Calculated properties

1. LiO (P-6m2, hexagonal), (11-20) surface plane, slab thickness = 9.3 Å: HSE12 electron affinity 0.91 eV
2. CoPSe (Pca21), (010) surface, 11.1 Å film: TM ionization potential 5.27 eV
3. Ir₃Si₂ (P-3m1, trigonal), (11-20) surface plane, slab thickness = 4.0 Å: PBEsol vacuum work function 5.29 eV
4. Br₄ClI₃ (Imm2, orthorhombic): r2SCAN+D3(BJ) hole effective mass (harmonic mean over directions) 1.333 m_e, modulus of rigidity (Hill average) 4.97 GPa, polycrystalline Young's modulus (Hill) 12.86 GPa, mixing enthalpy with respect to Cmcm BrCl and Cmcm BrI -9.815 meV/atom, ν_VRH 0.293
5. Ba4RhO6 (I4/mmm), La substituting for Ba (6-fold site), 1 in 12: r²SCAN (remark: doubtful: the cell, or its vacuum, may be too small for this result) ⟨d⟩ from the doped site to its 6 NNs 2.553 angstrom
6. CaGe₂MnO₇ (C2, monoclinic): HSE06 unit cell dimension a 6.784 angstrom, length of lattice vector b 8.272 angstrom, c lattice constant 4.694 angstrom
7. Ti3W5 (C2/m), neutral W vacancy (next to 2 Ti and 6 W), 24-atom cell: r²SCAN density of states N(E) averaged over approximately EF ± 0.4 eV 0.970 states/eV per atom
8. carbon nitride imide (HC₂N₃), (110) surface plane, slab thickness = 11.6 Å: optB86b-vdW (remark: doubtful: it includes the strain energy of another functional's geometry) surface energy σ 0.63 J m⁻²
9. ordered Cs₀.₆Li₀.₄Br (Imm2, orthorhombic), neutral Cs vacancy (V_Cs) (site 2 of 2), supercell of 30 atoms: r²SCAN (remark: doubtful: the moment doesn't fit the electron count, so bands are partly filled on this k-mesh) calculated largest Eg near the Fermi energy 5.168 eV, calculated energy separation between the highest filled and lowest empty states 0.000 eV
10. CaMg₂Zn₉ (C2/m, monoclinic), (100) surface plane, slab thickness = 12.7 Å: r2SCAN+D4 density of states N(E) averaged over approximately EF ± 0.2 eV 0.295 states/eV per atom
11. Ca2ScOsO6 (P21/c), (010) surface, 5.6 Å film: r²SCAN (remark: not the ground state) maximum site-projected spin moment 1.389 μB
12. W3Cr2 (P4/mmm), (001) surface, 7.6 Å film: HSEsol calculated VBM–CBM gap 0.00 eV